Simulation summary

Ir2Co4Ni (Imm2, orthorhombic) | vdW-DF2 | computed bandgap energy 0.00 eV